DFT results

At the r2SCAN meta-GGA level, the (100) facet of triclinic CdSnGeSbP (P1, #1) shows a specific surface energy of 0.43 J m-2.

At the r2SCAN meta-GGA level, the (131) surface of Sc6SeS5 (C2/m) shows a specific surface energy of 0.62 J m-2.

According to r2SCAN meta-GGA, the (10-17) facet of rhombohedral MgZr(BO3)2 (R-3, #148) has a specific surface energy of 0.94 J m-2.

According to r2SCAN meta-GGA, the (001) facet of scheelite-type NaReO4 has a specific surface energy of 0.25 J m-2.

According to r2SCAN meta-GGA, the (131) facet of orthorhombic Sr2La2O5 (Cmcm, #63) has a specific surface energy of 0.79 J m-2.

At the r2SCAN meta-GGA level, the (11-24) facet of hexagonal TbZrB4 (P6/mmm, #191) shows a specific surface energy of 2.58 J m-2.

According to r2SCAN+rVV10, the (02-21) facet of rhombohedral GaC3NH12 (R3m, #160) has a specific surface energy of 0.18 J m-2.

At the r2SCAN meta-GGA level, the (11-2) facet of monoclinic Sr2FeTaO6 (P21/c, #14) shows a specific surface energy of 1.27 J m-2.